Simulation summary

Formula	Space group	System	Functional	Result
Ba24Pt3Ti20SnO72	P3m1	-	HSE	calculated bandgap energy 3.52 eV
AgPSe(211) slab	Pnma	-	r²SCAN	electron work function 5.27 eV
βII-Li2ZnSiO4	-	-	HSE	calculated E_g^dir 5.87 eV; density ρ 3.51 g/cc; energy above the convex hull of competing phases -38 meV per atom
titanium vanadium carbide Ti3VC2	Imma	-	r²SCAN	atomic volume 12.6 Å³/atom
lithium dysprosium sulfide LiDy4S5	I4/m	-	r²SCAN+rVV10	elongation of the Wulff shape 1; Wulff shape flatness 1.01; ⟨γ⟩_Wulff 0.86 J/m2; nanoparticle formation energy (size 5 nm) -2.116 eV per atom; sphericity Ψ of the equilibrium particle shape 0.82; area fraction of {001} facets in the Wulff shape 33.4 %
zirconium germanide Zr5Ge4	P2_1/c	no spin	r²SCAN	formation energy from the elements -0.92 eV per atom
Mg2In2S5	P-3m1	-	r²SCAN+rVV10	modulus of rigidity 20 GPa; Young modulus 52 GPa
barium cadmium oxide BaCd2O3	Pmmn	-	HSE	calculated bandgap energy 1.73 eV